First-principles data

With ωB97M-V//r2SCAN+rVV10, we obtain for the reaction La* + 3 F* + 2 THF(g) → La vacancy + LaF3(THF)2(g) at a top La atom (originally bonded to 9 F) on LaF3(0001) (1.33 nm² cell) (remark: not checked against measurements) an overall reaction energy per removed atom of 4.53 eV.
With HSE06-D3(BJ)//r2SCAN+rVV10, we obtain for the reaction Mg* + 2 Cl* + 2 HNMe2(g) → Mg vacancy + Mg(NMe2)2(g) + 2 HCl(g) at a top Mg atom (originally bonded to 5 Cl) on MgCl2(10-14) slab (periodic surface cell, 1.56 nm² in area) (remark: r2SCAN+rVV10 missed its lab check on which materials etch) an overall reaction energy per removed atom of 6.78 eV.
Calculations on the reaction Li* + F* + SiH4(g) → Li vacancy + LiH(g) + SiH3F(g) at a top Li atom (originally bonded to 5 F) on LiF(100) slab (periodic surface cell, 1.18 nm² in area) with r2SCAN+rVV10 (remark: this method missed its lab check on which materials etch) yield an overall reaction energy per removed atom of 5.14 eV.
Calculations on the etch reaction ZnO(s) + 2 CH3OH(g) → Zn(OCH3)2(g) + H2O(g) of bulk ZnO in P63mc with ωB97M-V//r2SCAN+rVV10 (remark: only r2SCAN+rVV10 has a lab check's verdict) yield an overall reaction energy per removed atom of 2.21 eV.
With HSE06-D3(BJ)//r2SCAN+rVV10, we obtain for the reaction Mg* + 2 F* + 2 PMe3(g) → Mg vacancy + MgF2(PMe3)2(g) at a top Mg atom (originally bonded to 5 F) on MgF2(110) slab (periodic surface cell, 1.58 nm² in area) (remark: not checked against measurements) an overall reaction energy per removed atom of 3.97 eV.
With ωB97M-V//r2SCAN+rVV10, we obtain for the reaction In* + 3 CH3COOH(g) → In vacancy holding 3 H + In(CH3COO)3(g) at a top In atom (originally bonded to 5 O) on bare bixbyite In2O3(111) surface (periodic surface cell, 1.78 nm² in area) (remark: r2SCAN+rVV10 missed its lab check on which materials etch) an overall reaction energy per removed atom of -0.91 eV.
With HSE06-D3(BJ)//r2SCAN+rVV10, we obtain for the reaction Al* + 3 F* + SiH4(g) → Al vacancy + AlHF2(g) + SiH3F(g) at a top Al atom (originally bonded to 5 F) on alpha-AlF3 (01-12), 5-fold coordinated site (periodic surface cell, 1.92 nm² in area) (remark: r2SCAN+rVV10 missed its lab check on which materials etch) an overall reaction energy per removed atom of 5.68 eV.
With rev-vdW-DF2//r2SCAN+rVV10, we obtain for the etch reaction NiCl2(s) + 2 CH3SH(g) → Ni(SCH3)2(g) + 2 HCl(g) of solid NiCl2 in R-3m (remark: only r2SCAN+rVV10 has a lab check's verdict; another spin state is close in energy) an overall reaction energy per removed atom of 2.67 eV.
With r2SCAN+rVV10, we obtain for the reaction Hf* + 4 F* + 2 HI(g) → Hf vacancy + HfF2I2(g) + 2 HF(g) at a top Hf atom (originally bonded to 6 F) on HfF4 in the amorphous phase (periodic surface cell, 1.39 nm² in area) (remark: this method missed its lab check on which materials etch; one site of one small amorphous model) an overall reaction energy per removed atom of 3.64 eV.
With HSE06-D3(BJ)//r2SCAN+rVV10, we obtain for the etch reaction SrF2(s) + Hacac(g) → SrF(acac)(g) + HF(g) of solid SrF2 in Fm-3m (remark: only r2SCAN+rVV10 has a lab check's verdict) an overall reaction energy per removed atom of 4.04 eV.
With rev-vdW-DF2//r2SCAN+rVV10, we obtain for the reaction Al* + 3 F* + 2 H2(g) → Al vacancy + AlH2F(g) + 2 HF(g) at a top Al atom (originally bonded to 3 O and 3 F) on surface-fluorinated α-Al2O3(0001), 15.3 F nm⁻² (periodic surface cell, 1.37 nm² in area) (remark: r2SCAN+rVV10 missed its lab check on which materials etch) an overall reaction energy per removed atom of 7.29 eV.
With RPBE//r2SCAN+rVV10, we obtain for the etch reaction ZrF4(s) + 3 HBr(g) → ZrFBr3(g) + 3 HF(g) of solid ZrF4 in C2/c (remark: only r2SCAN+rVV10 has a lab check's verdict) an overall reaction energy per removed atom of 1.08 eV.